Calculated properties

We ran DFT-r2SCAN on Sc3Ni2Ga intermetallic [P4/mmm, no. 123] and found that its λ is 0.42, its percentage of the electron-phonon coupling constant λ from the three lowest branches is 46 %, its Tc is 0.33 K, its anisotropic superconducting transition temperature is 0.39 K, its superconducting transition temperature from the McMillan formula is 0.39 K and its Tc (Allen-Dynes) is 0.39 K.

When electrons as charge carriers in Bi2WO6 (BWO) [P4_2/mnm, no. 136] is calculated with HSE06+SOC, the Seebeck coefficient S at room temperature and doping concentration 1e+18 cm⁻³ is -482 μV/K, the Seebeck coefficient S at room temperature and doping concentration 1e+19 cm⁻³ is -286 μV/K, the Seebeck coefficient S at room temperature and doping concentration 1e+20 cm⁻³ is -116 μV/K and the Seebeck coefficient S at room temperature and doping concentration 1e+21 cm⁻³ is -34 μV/K.